{"formula": "NaGe2N3", "sg": "Cmc2_1", "case": "-1.5% uniaxial strain parallel to [010]", "xc": "PBE", "cell volume per atom [Å^3/atom]": 12.5}
{"formula": "Ga5In2As2Sb5", "sg": "Cm", "xc": "PBE+D4", "cell volume per atom [Å^3/atom]": 28.7}
{"formula": "Cu5FBr4", "sg": "I4/mmm", "xc": "r²SCAN", "cell volume per atom [Å^3/atom]": 18.9}
{"formula": "cobalt indium germanide (Co4InGe)", "sg": "P-6m2", "xc": "SevenNet-l3i5 (machine-learned potential)", "cell volume per atom [Å^3/atom]": 12.7}